Q: What does r²SCAN give for half-Heusler ZrNiSn?
A: The volumetric mass density is 7.80 g/cm³, the formation energy with respect to competing phases is -205 meV per atom and the cohesive energy is 5.26 eV per atom.
Experimentally, it has a density of 7.81 g/cm³ (MgAgAs type, X-ray density, X-ray powder diffraction).

Q: What does r2SCAN+rVV10 give for CuIn3Se5 (P1)?
A: The volumetric mass density is 5.55 g/cm³, the formation energy with respect to competing phases is 4 meV per atom and the cohesive energy is 3.45 eV per atom.

Task: estimate the r²SCAN result for Mo12N8F (Cm) (non-spin-polarized).
Answer: volumetric mass density 9.17 g/cm³, cohesive energy 5.50 eV per atom and DOS at E_F 0.384 per eV per atom

Task: estimate the r2SCAN+rVV10 result for LaGaSe2 (Pm).
Answer: volumetric mass density 6.18 g/cm³, formation energy with respect to competing phases 29 meV per atom and cohesive energy 4.77 eV per atom

Task: estimate the r2SCAN+rVV10 result for CON2S2 (P2_12_12_1).
Answer: volumetric mass density 1.94 g/cm³, formation energy with respect to competing phases 551 meV per atom and cohesive energy 4.19 eV per atom

Task: estimate the r2SCAN+rVV10 result for Ga3AsS3 (Cm).
Answer: volumetric mass density 4.08 g/cm³, formation energy with respect to competing phases 25 meV per atom and cohesive energy 3.74 eV per atom

Q: What does r²SCAN give for Os7B3 (P6_3mc)?
A: The volumetric mass density is 19.33 g/cm³, the formation energy with respect to competing phases is 259 meV per atom, the cohesive energy is 7.44 eV per atom and the DOS at E_F is 0.59 per eV per atom.

Task: estimate the r2SCAN+U result for infinite-layer CaCuO2.
Answer: volumetric mass density 4.82 g/cm³ and formation energy with respect to competing phases 13 meV per atom

Task: estimate the r²SCAN result for EuAuHg2 (Cmcm).
Answer: volumetric mass density 12.70 g/cm³, formation energy with respect to competing phases 2 meV per atom, cohesive energy 2.19 eV per atom and DOS at E_F 0.57 per eV per atom

Q: What does r2SCAN+rVV10 give for (NH4)2C4O6N8·2H2O (P-1)?
A: The volumetric mass density is 1.81 g/cm³, the formation energy with respect to competing phases is 363 meV per atom and the cohesive energy is 4.19 eV per atom.

Task: estimate the HSE result for Ti4Fe2O (Fd-3m).
Answer: volumetric mass density 5.69 g/cm³ and formation energy with respect to competing phases 51 meV per atom

Task: estimate the r2SCAN+rVV10 result for SrZr(PO4)2 (P-1).
Answer: volumetric mass density 3.98 g/cm³, formation energy with respect to competing phases -4 meV per atom and cohesive energy 6.26 eV per atom

Q: What does r²SCAN give for Ba2Y2O5 (Ima2)?
A: The volumetric mass density is 5.29 g/cm³, the formation energy with respect to competing phases is 53 meV per atom and the cohesive energy is 6.30 eV per atom.

Q: What does r²SCAN give for Mg2ZnP2 (P3m1)?
A: The volumetric mass density is 3.19 g/cm³, the formation energy with respect to competing phases is 15 meV per atom and the cohesive energy is 2.97 eV per atom.

Q: What does r2SCANh give for La7Ti8VSb8O48 (P312)?
A: The volumetric mass density is 5.57 g/cm³ and the formation energy with respect to competing phases is 48 meV per atom.

Task: estimate the r²SCAN result for LiAu5Zn2 (Pbam).
Answer: volumetric mass density 14.64 g/cm³, formation energy with respect to competing phases 14 meV per atom, cohesive energy 2.99 eV per atom and DOS at E_F 0.26 per eV per atom